Q: What does B2GP-PLYP-D3(BJ)//ωB97X-D3(BJ) give for the gas-phase dissociative electron attachment e⁻ + Ti(NMe2)(OH)3 → Ti(OH)3⁻ + NMe2 (remark: not checked against measurements)?
A: The thermochemical threshold energy at 0 K is 2.96 eV.